First-principles data

Compound; Case; Functional; Remark; Shortest bond from adsorbate C to surface Mo [Å]; Shortest bond from adsorbate O to surface Mo [Å]; C-H bond length within the adsorbate [Å]; C-O bond length within the adsorbate [Å]
HCO adsorbed on Mo(110) precovered with 10.7 F per nm²; 1.12 nm² cell; rev-vdW-DF2; "the layer rearranges into a higher form than its reference, and a lower one may exist; the layer has a lower arrangement that the search missed"; 2.19; 2.10; 1.10; 1.42